With DD-r2SCAN, we obtain for the C-Mg pair (C_N–Mg_Si) in β-Si₃N₄ (ground-state structure at each charge state q) (remark: not checked against measurements) a lowest principal value of the elastic dipole (positive if it expands the crystal) (charge -1, Fermi level at the valence band top) of 4.4 eV, a middle principal value of the elastic dipole (positive if it expands the crystal) (charge -1, Fermi level at the valence band top) of 18.0 eV and a highest principal value of the elastic dipole (positive if it expands the crystal) (charge -1, Fermi level at the valence band top) of 24.4 eV.
With DFT-HSE06, we obtain for Mg on Si's site next to Si on C's site in 4H-SiC (P63mc) (in its lowest form at each charge) (remark: not checked against measurements) a lowest principal value of the elastic dipole (positive if it expands the crystal) (charge 0) of 4.7 eV, a middle principal value of the elastic dipole (positive if it expands the crystal) (charge 0) of 36.5 eV and a highest principal value of the elastic dipole (positive if it expands the crystal) (charge 0) of 36.5 eV.
Calculations on P on Si's site next to a vacancy of Si in α-quartz SiO2 (P3221) (in its lowest form at each charge) with DFT-r2SCAN (remark: the supercell may bias an open shell's anisotropy; depends on the cell's size; not checked against measurements) yield a lowest principal value of the elastic dipole (positive if it expands the crystal) (charge 0) of -24.5 eV, a middle principal value of the elastic dipole (positive if it expands the crystal) (charge 0) of 4.4 eV and a highest principal value of the elastic dipole (positive if it expands the crystal) (charge 0) of 12.9 eV.
With DFT-HSE06, we obtain for an interstitial Hf atom (Hfᵢ) in cubic BAs (at the energy minimum of the migration path) (remark: not checked against measurements) a lowest principal value of the elastic dipole (positive if it expands the crystal) (charge 0) of 12.1 eV, a middle principal value of the elastic dipole (positive if it expands the crystal) (charge 0) of 12.1 eV and a highest principal value of the elastic dipole (positive if it expands the crystal) (charge 0) of 50.5 eV.